First-principles data

Crystal & Case & Theory & Remark & Lower bound of the base-10 logarithm of the relative uptake rate on hydrogen-terminated SiGe versus SiO$_{2}$ at 350 °C & Upper bound of the log10 uptake rate on hydrogen-terminated SiGe relative to SiO$_{2}$ at 350 °C \\
\hline
Si0.5Ge0.5(100)-(2×1), with one H on each dimer atom versus amorphous SiO2 with 4.1 OH per nm² & initial uptake of tricarbonyl(trimethylenemethane)ruthenium with no inhibitor, precursor supplied at 10 Pa & transition-state theory on ωB97M-V//r2SCAN+rVV10 (no better than guessing on published processes) & r2SCAN+rVV10 missed its lab check on sticking probabilities; first steps on ideal surfaces, not a film's selectivity; one patch of a glass that a learned potential made; the limits are for a further step that takes 1 s or no time; the reference surface relaxed to a lower form; the slab has a lower form; this approach missed its lab check on selectivity; uptake on H-terminated SiGe is rough & -8.6 & -5.8 \\